Simulation summary

Re at the Σ11 (113)[1-10] symmetric tilt grain boundary in bcc Mo (one solute atom per 0.99 nm²) was studied in r2SCAN (remark: not checked against measurements), where its ΔE_seg,FS from substitutional bulk Mo, solute in as-cleaved position, negative if bound equals 0.18 eV.

Within r2SCAN, Pd at the coincidence boundary between Mo (001) and TiN (001) (0.79 nm² of interface per solute atom, surface cell ratio 8:9, relative rotation 45°, residual TiN strain -0.7% / -0.7%) (remark: not checked against measurements; an idealized interface, with no sites tried inside the TiN) is found to have a solute segregation energy to the free Mo fracture surface relative to a substitutional site in bulk Mo (negative if bound) of -2.00 eV.

Al at the Mo(110)/Ru(0001) coincidence interface (area per solute 1.05 nm², surface cell ratio 15:16, relative rotation 24.7°, residual Ru strain 3% / 0.9%) was studied in r2SCAN (remark: not checked against measurements; an idealized interface, with no sites tried inside the Ru), where its solute segregation energy to the free Mo fracture surface relative to a substitutional site in bulk Mo (negative if bound) equals -0.80 eV.

Co segregant at the O-terminated Mo(110)/SiO₂(0001) coincidence interface (SiO₂ as α-quartz) (1.19 nm² of interface per solute atom, surface cell ratio 17:6, relative rotation 4.7°, residual SiO₂ strain -0.9% / -4.3%) was studied in r2SCAN (remark: not checked against measurements; an idealized interface, with no sites tried inside the SiO2; the partner has distorted; the conductor would break within itself first; the fracture surfaces are metastable; the bare oxygen-rich face may have a lower form), where its solute segregation energy to the free Mo fracture surface relative to a substitutional site in bulk Mo (negative if bound) equals -1.98 eV.

the Mo(110)/BCC Ta(110) coincidence interface doped with Cu (area per solute 0.63 nm², surface cell ratio 9:8, relative rotation 19.5°, residual Ta strain 1.1% / 1.1%) was studied in r2SCAN (remark: not checked against measurements; an idealized interface, with no sites tried inside the Ta; an atom of the conductor has entered the other material), where its free-surface segregation energy E_seg (substitutional site in bulk Mo → Ta fracture surface, negative if bound) equals -2.16 eV.

Co segregant at the Ta-terminated Mo(110)/WC-type TaN(0001) coincidence interface (1.05 nm² of interface per solute atom, surface cell ratio 15:14, relative rotation 0.4°, residual TaN strain 1.4% / -0.7%) was studied in r2SCAN (remark: not checked against measurements; an idealized interface, with no sites tried inside the TaN; the host has moments that may be an artifact), where its solute segregation energy to the free Mo fracture surface relative to a substitutional site in bulk Mo (negative if bound) equals -0.49 eV.

Within r2SCAN, W at the coincidence interface of Mo(110) with β-Si3N4(0001) (one solute atom per 1.05 nm², matched at 15:2 surface cells, rotated by 19.5°, Si3N4 strained by 3.6% and 1.5%) (remark: not checked against measurements; an idealized interface, with no sites tried inside the Si3N4; may not be fully relaxed) is found to have a solute segregation energy to the free Mo fracture surface relative to a substitutional site in bulk Mo (negative if bound) of 0.01 eV.

Re at the coincidence interface of Mo(110) with Si-terminated 3C-SiC(111) (one solute atom per 0.84 nm², matched at 6:5 surface cells, rotated by 19.5°, SiC strained by 2.3% and 0.2%) was studied in r2SCAN (remark: not checked against measurements; an idealized interface, with no sites tried inside the SiC), where its solute segregation energy to the free Mo fracture surface relative to a substitutional site in bulk Mo (negative if bound) equals -0.15 eV.

tantalum at the coincidence-lattice interface between Mo(110) and the N-terminated (0001̄) face of wurtzite-structure AlN (0.84 nm² of interface per solute atom, surface cell ratio 6:5, relative rotation 19.5°, residual AlN strain 1.4% / -0.6%) was studied in r2SCAN (remark: not checked against measurements; an idealized interface, with no sites tried inside the AlN; includes a transfer of charge that parted faces wouldn't have), where its ΔE_seg (free surface) for a solute moving from a bulk Mo substitutional site onto the AlN fracture surface, negative if bound equals -3.37 eV.